{"formula": "the reaction Ni(EtCp)2* → Ni(EtCp)* + (EtCp)* on Al/Ni-terminated NiAl(110) precovered with 7.3 CH3 per nm²", "case": "1.64 nm² cell", "xc": "rev-vdW-DF2", "remark": "the barrier may be too high, as the path starts above the reactants' lowest state; a lower path, on which other bonds change too, may exist", "r(Ni···C) of the scissile bond in the transition structure [Å]": 2.79, "magnitude of the TS imaginary frequency with the slab atoms held fixed [cm^-1]": 57, "net Bader charge of the adsorbate at the transition state [e]": -0.28, "ΔE_ZPE‡ for the forward reaction [eV]": -0.05}
{"formula": "reaction Ni(CH2CHCH)* → Ni* + CH2CHCH* on Ni-terminated δ-Ni2Si(100) (axes b < a < c) precovered with 8.6 SiCl per nm²", "case": "1.05 nm² of surface per periodic cell", "xc": "rev-vdW-DF2", "remark": "the layer has a lower arrangement that the search missed; the barrier may be far too high, as the path may not begin at the reactant's lowest pose; the saddle has no imaginary mode on a rigid slab; the layer rearranges into a higher form than its reference, and a lower one may exist", "r(Ni···C) of the scissile bond in the transition structure [Å]": 2.63, "net Bader charge of the adsorbate at the transition state [e]": -0.76, "ΔE_ZPE‡ for the forward reaction [eV]": -0.04}
{"formula": "reaction Ni(CH2CHCH)(Cp)* → Ni(Cp)* + CH2CHCH* on Al-terminated Ni2Al3(10-11)", "xc": "rev-vdW-DF2", "r(Ni···C) of the scissile bond in the transition structure [Å]": 2.57, "magnitude of the TS imaginary frequency with the slab atoms held fixed [cm^-1]": 80, "net Bader charge of the adsorbate at the transition state [e]": -3.29, "ΔE_ZPE‡ for the forward reaction [eV]": -0.02}